Calculated properties

amorphous SnO₂ network, reaction Sn-O + HBr → Sn-Br + H-O of one molecule with one Sn-O bond, at one 1.98 Å bond picked for a low product, with the attacked Sn bonded to 6 O, and the leaving O to 2 Sn at an angle of 125° to the bond, before the molecule comes | r2SCAN+rVV10 (remark: a learned potential made the glass) | net Bader charge of the tin atom under attack 2.57 e | atoms-in-molecules (AIM) net charge of the leaving oxygen -1.23 e